Simulation summary

[r2SCAN on r2SCAN+rVV10 geometries] aminated m-HfO₂(001) (3.8 μ-NH₂ nm⁻², 3.8 μ-OH nm⁻²), surface N atom (bonded to 2 H and Hf, and to F of the adsorbate; 1.1 Å above the adsorbate-free surface's top heavy atom) beside reacted F2 (split into F (on N) and F (on Hf)), coverage = 0.95/nm2 (remark: the surface is metastable, as it has a lower form; other products may be lower; less sure, as electrons probably drifted into a level that the hole pulls down): Bader charge on N in the core-hole state, including the charge of the hole = -0.72 e
[r2SCAN meta-GGA] wurtzite GaN [P63mc], Ca on Ga's site next to interstitial Ga, charge 0, atom: N with 3 Ga at 1.89 Å and 1 Ca at 2.21 Å, 2.2 Å from the defect: ground-state partial charge on nitrogen from Bader analysis = -1.67 e, Δq_Bader(N) relative to the pristine bulk = -0.06 e
[r2SCAN on r2SCAN+rVV10 geometries] bare β-Si3N4(10-10), surface N atom (bonded to 3 Si; 2.0 Å below the adsorbate-free surface's top heavy atom; N-Si 1.73 to 1.75 Å) beside intact adsorbed O3, coverage 0.76 per nm² (remark: a bond of the surface opens): initial-state Bader charge of N (no core hole) = -2.31 e, Bader charge on N in the core-hole state, including the charge of the hole = -1.73 e
[r2SCAN on r2SCAN+rVV10 geometries] Si(111) slab with every first-layer Si terminated by a single CH₃, N atom (in N2O; bonded to N and O) of reacted N2O (turned into CH3N2O (with CH3 from the slab, on Si)), coverage = 0.87/nm2 (remark: other products may be lower; less sure, as electrons probably drifted into a level that the hole pulls down): Bader charge on N in the core-hole state, including the charge of the hole = -0.32 e, number of electrons gained by the adsorbate on core-hole formation from Bader analysis, which overestimates the charge transfer = 0.79